Q: What does hybrid DFT (HSE06) give for MoIr2Cu (P4/mmm)?
A: The density of electronic states g(E) within roughly 0.2 eV on either side of the Fermi level is 0.611 states/eV per atom, the mean carrier speed at the Fermi energy is 6.623 10⁵ m/s, the G_H is 134.5 GPa, the polycrystalline Young's modulus (Hill) is 346.5 GPa, the c11 is 520.5 GPa and the c12 is 132.7 GPa.

Q: What does r²SCAN+D3(BJ)-ATM give for MoNbCN (P2_1/m) (fixed TiNbCN cell)?
A: The density of electronic states g(E) within roughly 0.2 eV on either side of the Fermi level is 0.391 states/eV per atom.

Q: What does rVV10 give for Si3CSn2 (Imm2)?
A: The density of electronic states g(E) within roughly 0.2 eV on either side of the Fermi level is 0.147 states/eV per atom.

Q: What does AM05 give for BaRu2P2 (I4/mmm)?
A: The density of electronic states g(E) within roughly 0.2 eV on either side of the Fermi level is 0.324 states/eV per atom.

Q: What does r²SCAN+SOC give for Ni2Ga (I4/mcm) (at 8 GPa)?
A: The density of electronic states g(E) within roughly 0.2 eV on either side of the Fermi level is 0.663 states/eV per atom.

Task: estimate the DFT (r2SCAN) result for V5Mo (P-3m1) (-1.2% biaxial strain in the (0001) plane).
Answer: density of electronic states g(E) within roughly 0.2 eV on either side of the Fermi level 1.398 states/eV per atom, ΔE vs. the undeformed cell 1.952 meV per atom and average in-plane stress (tensile positive) -1.755 GPa

Q: What does DFT-PBEsol give for Y2ZrN3 (I4/mmm)?
A: The density of electronic states g(E) within roughly 0.2 eV on either side of the Fermi level is 0.185 states/eV per atom.

Task: estimate the hybrid DFT (HSE06) result for W3Ga (Pm-3n).
Answer: density of electronic states g(E) within roughly 0.2 eV on either side of the Fermi level 0.289 states/eV per atom

Task: estimate the mBEEF result for CaYGaSi (Amm2).
Answer: density of electronic states g(E) within roughly 0.2 eV on either side of the Fermi level 0.571 states/eV per atom

Task: estimate the DFT (r2SCAN) result for SrAg2Ge2 (I4/mmm).
Answer: density of electronic states g(E) within roughly 0.2 eV on either side of the Fermi level 0.292 states/eV per atom, direction-averaged ω_p 5.278 eV, intraband plasma frequency ω_p (E ∥ ab) 4.860 eV, c-axis unscreened plasma energy 6.027 eV, product of resistivity and electron mean free path, averaged over directions 16.02 10⁻¹⁶ Ω m² and (ρλ)_ab 18.49 10⁻¹⁶ Ω m²

Q: What does DFT-PBEsol give for TiNbGe4 (F222)?
A: The density of electronic states g(E) within roughly 0.2 eV on either side of the Fermi level is 0.345 states/eV per atom, the G_H is 96.44 GPa, the polycrystalline Young's modulus (Hill) is 235.2 GPa, the direction-averaged ω_p is 4.320 eV, the product of resistivity and electron mean free path, averaged over directions is 16.94 10⁻¹⁶ Ω m² and the Poisson's ratio ν_H in the Hill approximation is 0.219.

Task: estimate the DFT (r2SCAN) result for W2GaC (R3m) ((0001) plane strained biaxially by +2.4%, remaining dimensions unchanged).
Answer: density of electronic states g(E) within roughly 0.2 eV on either side of the Fermi level 0.587 states/eV per atom, mean carrier speed at the Fermi energy 5.036 10⁵ m/s, ΔE vs. the undeformed cell 19.25 meV per atom and average in-plane stress (tensile positive) 9.349 GPa

Q: What does WC give for WRu2Ni (P4/mmm) (-2% uniaxial strain along [001])?
A: The density of electronic states g(E) within roughly 0.2 eV on either side of the Fermi level is 0.586 states/eV per atom and the mean carrier speed at the Fermi energy is 4.582 10⁵ m/s.

Task: estimate the rMS-RPBEl result for VNbC2 (P-6m2) (fixed TaNbC2 cell).
Answer: density of electronic states g(E) within roughly 0.2 eV on either side of the Fermi level 0.651 states/eV per atom and mean carrier speed at the Fermi energy 4.015 10⁵ m/s

Q: What does r²SCAN+D3(BJ)-ATM give for Hf2In2N (R-3m)?
A: The density of electronic states g(E) within roughly 0.2 eV on either side of the Fermi level is 0.356 states/eV per atom.

Q: What does r²SCAN+SOC give for CV2 (P-3m1)?
A: The density of electronic states g(E) within roughly 0.2 eV on either side of the Fermi level is 0.416 states/eV per atom.